| Formula | Symmetry | Case | Theory | Result |
|---|---|---|---|---|
| Rh₄La₃Ge₄ | No. 217 | - | DFT-r2SCAN | Ge 4s electron count per atom (filled states) 1.4; barycentre of the filled part of the Ge 4s band referenced to the Fermi energy -9.31 eV; Ge 4p electron count per atom (filled states) 2.7; barycentre of the filled part of the Ge 4p band referenced to the Fermi energy -3.40 eV |
| In₅Se₅Br | No. 31 | - | r2SCAN+rVV10 | electron density-of-states effective mass 1.3 m₀; CB effective density of states at room temperature 3.6e+19 per cm³; CB1–CB2 separation 0.00 eV; m_h 0.79 m₀; density-of-states mass m_d* for holes 1.2 m₀; valence-band effective DOS at room temperature 3.3e+19 per cm³ |
| Na2ThTe3 | C2/m | - | DFT-HSE06 | theoretical band-gap energy 2.3 eV |
| double perovskite ReMgBa₂O₆ | - | - | DFT-r2SCAN | mean Bader effective charge Q_B of Ba 1.59 e; mean Bader effective charge Q_B of Mg 1.77 e; mean Bader effective charge Q_B of Re 2.79 e; mean Bader effective charge Q_B of O -1.29 e |
| Ru₃Ta₅ | No. 65 | - | DFT-r2SCAN | interband contribution to ε_2 at 0.5 eV 60; interband contribution to ε_2 at 0.75 eV 45; interband contribution to ε_2 at 1 eV 40; interband contribution to ε_2 at 1.25 eV 36; interband contribution to ε_2 at 1.5 eV 42; interband contribution to ε_2 at 2 eV 39 |
| SnPd₅Mg₂Si₂ | No. 127 | 119Sn Mössbauer resonance | DFT-r2SCAN | δ_IS (Sn, rel. to CaSnO₃ or SnO₂) 1.60 mm/s; quadrupole splitting ΔE_Q of Sn -0.20 mm/s; EFG tensor eigenvalue V_zz for Sn 2.46 ×10²¹ V/m²; EFG asymmetry parameter η at the Sn site 0.00 |
| C₁₅H₁₃ClN₄O₄ | No. 2 | - | r2SCAN+rVV10 | electron effective mass at 7° from [111̄] 3.1 m₀; electron effective mass at 15° from [11̄1̄] 14 m₀; electron effective mass at 8° from [101] 22 m₀ |
| TaHfSb | No. 139 | - | DFT-r2SCAN | optical dielectric constant (real part, 633 nm) 5.5; imaginary relative permittivity (2nk) at 633 nm 19 |